Calculated properties

alpha-GaN, defect pair of a missing nitrogen atom and beryllium incorporated on the gallium sublattice, charge +1, spin 1/2, about C3v symmetry, nucleus: Ga with 4 N at 1.94 to 1.97 Å, 5.26 Å from the atom with the most spin, mean of 3 alike | r2SCAN on HSE06 geometries (remark: this charge is never the stable one; rough, as it's sensitive to the k-mesh; the isotropic part lacks core polarization; in a test radical the isotropic part was over 25% off the all-electron value) | Fermi contact term for ⁶⁹Ga: 16.4 MHz | ⁶⁹Ga anisotropic hyperfine parameter b (A∥ = a + 2b): 0.64 MHz